Within a mean-field microkinetic model on optB88-vdW//rev-vdW-DF2 (worse than guessing on published processes), ABC-type thermal ALD of Ru on Ru(0001) (A = Ru(CO)₅, B = O₂, C = CH₃OH) (doses: 10 Pa for 2 s then 100 Pa for 10 s then 100 Pa for 10 s, with 5 s purges) (remark: this model missed its lab check; the model has no sink for the precursor's carbon, so any that stays limits growth; no sign that the precursor is stable) is found to have a highest temperature of the ALD window (scanned from 50 to 400 °C) of 50 °C. plasma-free ALD of Rh on Rh(111) with (ethylcyclopentadienyl)(1,3-cyclohexadiene)Rh(I) pulsed first, O₂ second and NH₃ third (doses: 10 Pa for 2 s then 100 Pa for 10 s then 100 Pa for 10 s, with 5 s purges, chd: 1,3-cyclohexadiene) was studied in a mean-field microkinetic model on rev-vdW-DF2 (worse than guessing on published processes) (remark: this model missed its lab check; depends on steps whose barriers are unknown; the model has no sink for the precursor's carbon, so any that stays limits growth; no sign that the precursor is stable; the precursor may go on decomposing, so the real window may end far lower; the film may be impure), where its highest temperature of the ALD window (scanned from 50 to 400 °C) equals 400 °C. Ir thermal ALD on Ir(111) with IrH(PF₃)₄ as the precursor and H₂O₂ as the co-reactant (doses: 10 Pa for 2 s then 100 Pa for 10 s, with 5 s purges) was studied in a mean-field microkinetic model on optB88-vdW//rev-vdW-DF2 (worse than guessing on published processes) (remark: this model missed its lab check; near this end, the outcome rests on a by-product's vapour pressure, which is very unsure), where its highest temperature of the ALD window (scanned from 50 to 400 °C) equals 375 °C. Within a mean-field microkinetic model on r²SCAN+rVV10//rev-vdW-DF2 (worse than guessing on published processes), thermal ALD of IrAl on Al/Ir-terminated IrAl(110) from IrCp(CO)2, then Al(N(CH3)2)3, then H2 (doses: 10 Pa for 2 s then 100 Pa for 10 s then 100 Pa for 10 s, with 5 s purges) (remark: this model missed its lab check; the model has no sink for the precursor's carbon, so any that stays limits growth; no sign that the precursor is stable; near this end, the cycles swing, perhaps falsely, and their mean is taken) is found to have a highest temperature of the ALD window (scanned from 50 to 400 °C) of 400 °C. thermal ALD of Ni2Si on Ni-terminated δ-Ni2Si(100) (axes b < a < c) from NiCp(NO), then SiCl4, then H2 (doses: 10 Pa for 2 s then 100 Pa for 10 s then 100 Pa for 10 s, with 5 s purges) was studied in a mean-field microkinetic model on r²SCAN+rVV10//rev-vdW-DF2 (worse than guessing on published processes) (remark: this model missed its lab check; the precursor already loosens a ligand as it lands; the model has no sink for the precursor's carbon, so any that stays limits growth; no sign that the precursor is stable), where its highest temperature of the ALD window (scanned from 50 to 400 °C) equals 225 °C.